First-principles data

Formula	Space group	System	Method	Remark	Result
Ta3NbNi2Si4	Cm	-	r2SCAN+rVV10	-	energy of formation -0.73 eV/atom
HfSHBr	R3m	-	MS1	-	mean electron mass 0.81 m_e
Ni4Fe4CoPd5	Pm	-	PBEsol+DMFT	-	largest lasting moment of a d shell in the paramagnet 2.524 μB; largest instantaneous moment of a d shell 2.767 μB
FeCo3Ni3	R3m	-	DFT (PBEsol)	-	density of states within about 0.2 eV of the Fermi level 1.153 states/eV per atom; spin polarisation near the Fermi level -65.88 %; largest spin moment on one atom 2.348 μB
Mg5Y	P4/mmm	-	r2SCAN meta-GGA	-	energy of formation -0.05 eV/atom
(100) VRh2 surface	Pnma	film 10.3 angstroms in thickness	DFT (PBEsol)	-	density of states within about 0.2 eV of the Fermi level 1.061 states/eV per atom
HfTi3Pd2	P4mm	-	SevenNet-l3i5 (machine-learned potential)	-	elastic constant C44 40.68 GPa; Poisson's ratio (Hill average) 0.399; longitudinal speed of sound in a polycrystal 4.613 km/s; transverse speed of sound in a polycrystal 1.894 km/s; elastic Debye temperature 248.2 K
LuAlNb2O8	P1	neutral O self-interstitial (O_i), 36-atom host supercell	DD-PBE0	-	theoretical widest gap near the Fermi level 5.376 eV; theoretical gap between filled and empty levels 5.376 eV
Sr2BN2F	Pnma	In-for-Sr substitution (In_Sr) (9-fold site), 1 of 16 replaced	r2SCAN meta-GGA	-	net spin moment of the cell 1 μB; largest spin moment on one atom 0.154 μB
Y6RuIn2	P31m	-	r2SCAN meta-GGA	-	density of states within about 0.4 eV of the Fermi level 1.106 states/eV per atom
Pb8Sn2S5Se5	P-1	neutral Sn-on-Pb antisite defect (Sn_Pb) (site 4 of 4), 40-atom cell, chemical potentials of the pure elements	MS0	doubtful: it includes the strain energy of another functional's geometry	defect formation energy 0.31 eV
Co3Pd5	P4/mmm	Ir-for-Co substitution (Ir_Co) (site 2 of 2), 8.33% Ir-doped	DFT (PBEsol)	-	lattice constant a 2.669 Å; lattice constant c 14.91 Å; mean distance from the doped site to its 12 nearest neighbours 2.657 Å; change in volume per atom 0.897 %
(010) double perovskite La2CoPtO6 surface	-	film 5.8 angstroms in thickness	optB88-vdW	doubtful: it includes the strain energy of another functional's geometry	surface energy 1.18 J/m2
manganese monoboride (MnB)	Cmcm	C-for-B substitution (C_B), 8.33% C-doped	HSE06 hybrid DFT	-	density of states within about 0.4 eV of the Fermi level 0.266 states/eV per atom; spin polarisation near the Fermi level -18.49 %; net spin moment of the cell 35.7 μB; largest spin moment on one atom 3.263 μB
Ba6Sr2Pd	Fm-3m	-	r2SCAN+SOC	-	energy of formation -0.15 eV/atom
HfPtPd2Te8	P3m1	-	r2SCAN-L	-	density of states within about 0.4 eV of the Fermi level 0.405 states/eV per atom
(101) Ag2Cu5 surface	I4/mmm	film 8.2 angstroms in thickness	r2SCAN meta-GGA	-	work function 4.35 eV
Sn3Te2S2	C2/m	-	PET-OMAD-S (machine-learned potential)	-	energy of formation -0.32 eV/atom
WAs2	C2/m	-	v2-sregTM	-	density of states within about 0.4 eV of the Fermi level 0.401 states/eV per atom
beta-dialuminium titanium pentaoxide	Cmcm	Ni-for-Al substitution (Ni_Al), 12.5% Ni-doped	MS1	-	net spin moment of the cell 1 μB
alpha-CsReO4	I41/amd	(001) surface, 14.7 Å film	WC	-	ionization energy 7.37 eV
Ru3Co2Al5	P2/m	-	revTPSS	-	density of states within about 0.4 eV of the Fermi level 0.667 states/eV per atom
Sr2PdGe2	C2/m	neutral Sr vacancy (V_Sr) (11-fold site), 30-atom cell, chemical potentials of the pure elements	vdW-DF3-opt2	doubtful: it includes the strain energy of another functional's geometry	defect formation energy 3.59 eV
TiRuAl2	F-43m	-	HSE06 hybrid DFT	-	theoretical band gap 0.89 eV